Calculated properties

clean Si(001)-2×1, with its top two layers of Ge, neutral Sn atom on Si's site, 2.36 nm² cell
functional: r²SCAN+rVV10
remark: this method missed its lab check; includes a rearrangement of the surface
energy change on moving the atom from the ninth to the third layer, beneath a dimer row: -0.31 eV

clean germanium (001) surface with a 2×1 reconstruction, neutral In atom on Ge's site, 1.28 nm² surface cell
functional: HSE06-D3(BJ)//r²SCAN+rVV10
remark: r2SCAN+rVV10 missed its lab check; includes a rearrangement of the surface
energy change on moving the atom from the ninth to the third layer, beneath a dimer row: -0.25 eV

clean silicon (001) surface with a 2×1 reconstruction, neutral Al atom on Si's site, 2.36 nm² surface cell
functional: rev-vdW-DF2//r²SCAN+rVV10
remark: r2SCAN+rVV10 missed its lab check; includes a rearrangement of the surface; may include the trapping of the dopant's carrier
energy change on moving the atom from the ninth to the third layer, beneath a dimer row: -0.68 eV
ΔE(9→4) under a dimer row, negative when favorable: -0.26 eV